Calculated properties

## amorphous TiO2 surface with an OH density of 4.1 nm⁻², reaction O-H* + butanal → O-(butanal·H)*, 1.46 nm² supercell
ωB97M-V//r2SCAN+rVV10 results
remark: not checked against measurements; one patch of a glass that a learned potential made
ΔE, separated reactants → adsorbed products: -0.98 eV

## clean (111) face of CoSi2 exposing a Si-Co-Si triple layer, reaction SiMe3(NMe2) → SiMe3* + NMe2* (SiMe3(NMe2) = (dimethylamino)trimethylsilane), 1.10 nm² supercell
r2SCAN+rVV10 results
remark: not checked against measurements
ΔE, separated reactants → adsorbed products: -0.79 eV

## ligand dissociation Cu(CH3N(CH3)CH2C(CH3)O)* → Cu* + CH3N(CH3)CH2C(CH3)O* on the Al-terminated (001) face of θ-CuAl2
optB88-vdW//rev-vdW-DF2 results
remark: this method puts whole depositions too far uphill; the surface itself rearranges
reaction energy relative to isolated adsorbed species, without coadsorbate interactions: -0.42 eV

## amorphous HfO2 surface with an OH density of 6.7 nm⁻², reaction MoCl5 → MoCl4* + Cl*, 1.19 nm² supercell
r2SCAN+rVV10 results
remark: not checked against measurements; one patch of a glass that a learned potential made; other bonds change too
ΔE, separated reactants → adsorbed products: -3.57 eV

## C6* chain scission to 2 CCC* on Ru(10-15), chain-C6: a chain of bare carbon atoms
optB88-vdW//rev-vdW-DF2 results
remark: not checked against measurements
reaction energy relative to isolated adsorbed species, without coadsorbate interactions: -0.03 eV

## CHCO* → CHC* + O* on Mo(321)
optB88-vdW//rev-vdW-DF2 results
remark: not checked against measurements
reaction energy relative to isolated adsorbed species, without coadsorbate interactions: -1.66 eV

## pristine (100) surface of TiN, reaction pyrrole → C4H4N* + H* (by C-H scission, on the surface's metal atoms), 1.16 nm² supercell
r2SCAN+rVV10 results
remark: not checked against measurements
ΔE, separated reactants → adsorbed products: -0.11 eV

## Mo(NH)(OH)Cl* → Mo(NH)(OH)* + Cl* on the Mo/N-terminated β-Mo2N(001) surface
optB88-vdW//rev-vdW-DF2 results
remark: this method puts whole depositions too far uphill
reaction energy relative to isolated adsorbed species, without coadsorbate interactions: -0.26 eV

## amorphous SiO2 with 4.1 OH per nm², reaction O-H* + Ta(NMe2)5 → O-Ta(NMe2)4* + HNMe2 (Ta(NMe2)5 = pentakis(dimethylamido)tantalum) at a full inhibitor layer of (dimethylamino)trimethylsilane (bound by SiMe3(NMe2) + H* → SiC3H9* + C2H7N; 2.8 per nm²), 1.45 nm² cell
HSE06-D3(BJ)//r2SCAN+rVV10 results
remark: not checked against measurements; one patch of a glass that a learned potential made; the slab has a lower form
ΔE, separated reactants → adsorbed products: 2.56 eV
overall energy change of reaction from isolated reactants to isolated products: 1.52 eV

## dissociation of surface-bound cyclo[CH2CH2CH2CH2CH2] into cyclo[CH2CH2CH2CH2CH]* and H* on RuAl(100) terminated by Al
rev-vdW-DF2 results
remark: not checked against measurements
reaction energy relative to isolated adsorbed species, without coadsorbate interactions: 0.03 eV

## Si(100)-(2×1), with one F on each dimer atom, etch step (*Ge)2SiF2 → the surface without it + SiF2(g) (SiF2 leaving; once the site has reacted with 1 F2; Ge in place of two of the site's Si neighbours), 1.18 nm² cell
HSE06-D3(BJ)//r2SCAN+rVV10 results
remark: not checked against measurements
reaction energy excluding product desorption: 2.41 eV

## SiH2Cl(a) → SiH2(a) + Cl(a) on CoSi(100)-Co/Si
r2SCAN+rVV10//rev-vdW-DF2 results
remark: not checked against measurements; the slab's lower magnetic state isn't used
reaction energy relative to isolated adsorbed species, without coadsorbate interactions: 0.08 eV

## surface reaction MoO2Br2(ads) + SiCl3(ads) → MoO2Br(ads) + SiBrCl3(ads) on Si-terminated tetragonal MoSi2(112)
RPBE//rev-vdW-DF2 results
remark: this method puts whole depositions too far uphill; the surface itself rearranges
reaction energy relative to isolated adsorbed species, without coadsorbate interactions: 0.09 eV

## clean (110) surface of tungsten, reaction AlMe3 → AlMe2* + Me* (AlMe3 = trimethylaluminium) at a full inhibitor layer of acetic acid (bound by AcOH → C2H3O2* + ½ H2; 7.4 per nm²), less one molecule per cell,, 1.48 nm² supercell
rev-vdW-DF2//r2SCAN+rVV10 results
remark: not checked against measurements; the inhibitors move aside, over an unknown barrier
ΔE, separated reactants → adsorbed products: 1.13 eV

## amorphous Ta2O5 surface with an OH density of 4.7 nm⁻², reaction O-H* + Ru(EtCp)2 → O-Ru(EtCp)* + EtCpH (Ru(EtCp)2 = bis(ethylcyclopentadienyl)ruthenium) at a full inhibitor layer of acetylacetone (enol) (bound by Hacac + OH* → C5H7O2* + H2O; 3.1 per nm²), less one molecule per cell,, 1.27 nm² supercell
optB88-vdW//r2SCAN+rVV10 results
remark: not checked against measurements; one patch of a glass that a learned potential made; the slab has a lower form
ΔE, separated reactants → adsorbed products: -0.24 eV
overall energy change of reaction from isolated reactants to isolated products: 1.34 eV

## a-Si3N4 with 4.3 NH2/nm² and 4.3 NH/nm², reaction nPrCOOH → C4H7O2* + H* (by O-H scission, opening one of the surface's Si-N bonds; nPrCOOH = butanoic acid), 1.16 nm² supercell
ωB97M-V//r2SCAN+rVV10 results
remark: not checked against measurements; its edge-sharing tetrahedra may be unusually reactive; one patch of a glass that a learned potential made; the slab has a lower form
ΔE, separated reactants → adsorbed products: -1.19 eV

## surface reaction Ti(C6H6)2_ads → Ti(C6H6)_ads + C6H6_ads on C54 TiSi2(111), Si termination
rev-vdW-DF2 results
remark: this method puts whole depositions too far uphill
reaction energy relative to isolated adsorbed species, without coadsorbate interactions: -1.50 eV

## amorphous InGaZnO4 with 6.9 OH per nm², reaction Ru(EtCp)2 → Ru(EtCp)* + EtCp* (Ru(EtCp)2 = bis(ethylcyclopentadienyl)ruthenium), 1.16 nm² cell
r2SCAN+rVV10 results
remark: not checked against measurements; one patch of a glass that a learned potential made; the slab has a lower form
ΔE, separated reactants → adsorbed products: 0.68 eV

## dimerized (100) face of Si0.5Ge0.5 (2×1 reconstruction, every dimer atom singly H-terminated), reaction Ge-H* + SiHCl3 → Ge-Cl* + SiH2Cl2, 1.22 nm² supercell
HSE06-D3(BJ)//r2SCAN+rVV10 results
remark: not checked against measurements; one random arrangement of the alloy
ΔE, separated reactants → adsorbed products: -0.24 eV
overall energy change of reaction from isolated reactants to isolated products: 0.11 eV
gaseous product desorption energy: 0.35 eV

## amorphous Al2O3 surface with an OH density of 7.2 nm⁻², reaction ethanedithiol → C2H5S2* + H* (by S-H scission; ethanedithiol = 1,2-ethanedithiol), 1.11 nm² supercell
ωB97M-V//r2SCAN+rVV10 results
remark: not checked against measurements; one patch of a glass that a learned potential made; the slab has a lower form
ΔE, separated reactants → adsorbed products: -0.80 eV

## the reaction CH2CHCHCO* → CH2CHCH* + CO* on Ir(211)
optB88-vdW//rev-vdW-DF2 results
remark: not checked against measurements
reaction energy relative to isolated adsorbed species, without coadsorbate interactions: -1.12 eV

## H atom transfer from adsorbed NbH3 to the Si-terminated NbSi2(10-12) surface, leaving NbH2*
RPBE//rev-vdW-DF2 results
remark: this method puts whole depositions too far uphill; the surface itself rearranges
reaction energy relative to isolated adsorbed species, without coadsorbate interactions: -0.35 eV

## Cu(111): AlH3(N(CH3)3)* -> AlH2(N(CH3)3)* + H*
rev-vdW-DF2 results
remark: this method puts whole depositions too far uphill
reaction energy relative to isolated adsorbed species, without coadsorbate interactions: -0.12 eV

## H loss from cyclo[CH2CH2CH2CH2CH2]* to the surface, giving cyclo[CH2CH2CH2CH2CH]* + H*, on Ni(111)
rev-vdW-DF2 results
remark: not checked against measurements
reaction energy relative to isolated adsorbed species, without coadsorbate interactions: 0.15 eV